Simulation summary

hybrid DFT (HSE06) predicts that N substituting for O (3-fold site) in Na2Te2O7 (Imma) (1 in 28) has a computed maximum gap around the Fermi energy of 2.588 eV, a computed gap between the highest occupied and lowest unoccupied levels of 2.588 eV, a net spin magnetisation per cell of 1 μB and a maximum local spin moment of 0.600 μB.
DFT (LDA) gives Na substituting for Ca (4-fold site) in Ca3SnF2 (Cmcm) (1 in 12) a substitutional energy of 1.59 eV.
DFT (r2SCAN) gives a neutral Cu-on-Pt antisite in Pt2NiCu5 (Pmmm) (32-atom cell) an electronic DOS in a window of about ±0.4 eV centered on the Fermi energy of 0.760 states/eV per atom.
HISS gives the (10-10) surface of Ti2InN (P63/mmc) (13.2 Å film) a work function φ of 3.66 eV.
hybrid DFT (HSE06) predicts that an yttrium atom occupying a dysprosium lattice site (Y_Dy) in DyNi4Cd (No. 216) (1 of 4 replaced) (remark: not the ground state) has an electronic DOS in a window of about ±0.4 eV centered on the Fermi energy of 0.350 states/eV per atom, a spin polarization P close to the Fermi level of -14.74 %, a net spin magnetisation per cell of 19.82 μB and a maximum local spin moment of 4.909 μB.
HLE17 predicts that Sb6S4Se2Te3 (Cm) (remark: doubtful) has a directional harmonic mean hole mass ⟨1/m$_{h}$*⟩⁻¹ of 0.483 mₑ.
DFT (LDA) predicts that Hf substituting for In (site 2 of 2) in In2GaAs3 (R3) (1 in 8) (remark: doubtful: it includes the strain energy of another functional's geometry) has a substitutional energy of 0.48 eV.
optB88-vdW gives Nb4Pd8TlInGa2 (Fmmm) an electronic DOS in a window of about ±0.4 eV centered on the Fermi energy of 0.661 states/eV per atom.